Calculated properties

| Formula | Symmetry | Method | Result |
|---|---|---|---|
| Cu2NiF6 | C2/m | r2SCAN+U | net spin moment 0.00 μB per atom |
| Ba2 Ir1 Sr8 | C2/m, monoclinic | DFT (r2SCAN) | ρ 3.22 g/cm3 |